Computed values

1. Ir$_3$Nb$_2$Mg$_2$ in No. 166: r²SCAN interband ε$_2$ at 0.5 eV 45, interband ε$_2$ at 0.75 eV 26, interband ε$_2$ at 1 eV 18, interband ε$_2$ at 1.25 eV 13, interband ε$_2$ at 1.5 eV 18, interband ε$_2$ at 2 eV 21
2. Ru$_3$MoZr$_4$ in No. 123: r²SCAN average partial charge on zirconium by Bader partitioning 1.43 e, average partial charge on molybdenum by Bader partitioning -1.11 e, average partial charge on ruthenium by Bader partitioning -1.54 e
3. GdAt$_2$Br in No. 12: r2SCAN+rVV10 electron density-of-states effective mass 41 m₀, effective conduction band density of states (300 K) 6.5e+21 per cm³, gap to the next-higher conduction band in the same spin channel 0.02 eV, m$_h$ 0.94 m₀, hole eff. mass (in-plane) 1.1 m₀, effective hole mass for density of states calculations 1.1 m₀
4. In$_2$ZnCu$_2$S$_5$ in No. 8: r²SCAN average atomic basin volume of copper from Bader analysis 14.2 Å^3, average atomic basin volume of zinc from Bader analysis 13.4 Å^3, average atomic basin volume of indium from Bader analysis 18.7 Å^3, average atomic basin volume of sulfur from Bader analysis 25.9 Å^3